{"compound": "Pa₃Sc", "space_group": "Pm3̄m, No. 221", "method": "DFT-PBE", "volume [Å³/atom]": 24.7}
{"compound": "Zr Σ7(213̄0) grain boundary with Ru", "method": "PBE", "work of separation [J/m²]": 2.91, "segregation energy [eV per solute]": -1.53, "segregation energy of the least bound solute [eV]": -1.53, "boundary expansion [Å]": 0.262}
{"compound": "ScBe₃AlC₃", "space_group": "R3m, No. 160", "method": "DFT-HSE06", "calculated least direct gap [eV]": 2.54}
{"compound": "(101)-oriented Ta₂Co surface", "space_group": "I4/mcm, No. 140", "system": "spin-restricted", "method": "DFT-r2SCAN", "surface energy [J/m2]": 3.02}
{"compound": "cubic CsSrCl3", "space_group": "Pm-3m", "method": "DFT-r2SCAN", "magnetic moment [μB/atom]": 0.00}
{"compound": "(111̄)-oriented CdI surface", "space_group": "C2/m, No. 12", "method": "r2SCAN+D4", "surface energy [J/m2]": 0.15}
{"compound": "HfO2: polar orthorhombic HfO2 with 1 La, 1 O, 1 Y and 2 H added, and 2 Hf removed, in charge state −2, structure cc9711", "method": "PBEsol", "energy from the start [eV]": -0.05}
{"compound": "Ni₃Ag₄Ge", "space_group": "P3̄, No. 147", "system": "spin-restricted", "method": "r2SCAN+rVV10", "density [g/cm³]": 10.00, "cohesive energy [eV/atom]": 3.97, "states at Fermi level [per eV per atom]": 0.475}